[DFT (r2SCAN)] monoclinic Ga2SeSTe (Cc): ΔHf = -0.67 eV per atom
[hybrid DFT (HSE06)] orthorhombic Sr2Ni3AuZn4 (Amm2): computed band gap Eg = 0.00 eV
[DFT-PBEsol] Cs2CaCd2S4 (C2/m): computed lowest direct band-gap energy E_dir = 1.954 eV
[DFT-PBEsol] rhombohedral ordered AlAs0.5Sb0.5 (R3m): directional harmonic mean hole mass ⟨1/mh*⟩⁻¹ = 0.191 m_e, G_VRH = 32.86 GPa, Young's modulus (Voigt–Reuss–Hill average) = 83.52 GPa, elastic tensor component C11 = 109.4 GPa, elastic tensor component C12 = 37.85 GPa